| Compound | Space group | Method | Remark | Theoretical smallest direct gap [eV] | experimental value |
|---|---|---|---|---|---|
| rock-salt zinc sulfide | Fm-3m | DFT (r2SCAN) | doubtful: the gap is so narrow that the bands may be crossed or inverted | 2.781 | ZnS (cubic, F-43m): band gap = 3.68 eV (298 K) |